ordered Mg0.25Hg0.25Zn0.5S in P3m1, #156 was studied in HSE06@PBE, where its calculated energy gap equals 1.9 eV.

Within HSE, LaSb2FeO6 in R3, #146 is found to have a calculated energy gap of 2.6 eV.